Computed values

Q: What does DFT-r2SCAN give for a (0001) slab of SrSc12S19 (P6_3/mmc)?
A: The surface formation energy is 0.6 J/m².

Task: estimate the DFT-r2SCAN result for a (001) slab of ReIr (Pmma).
Answer: surface formation energy 3.1 J/m²

Q: What does r2SCAN+rVV10 give for a (20-1) slab of BiNi2MoO4NF2 (Cm)?
A: The surface formation energy is 0.9 J/m².

Q: What does DFT-r2SCAN give for a (010) slab of TcOsSb4 (P2/m)?
A: The surface formation energy is 1.1 J/m².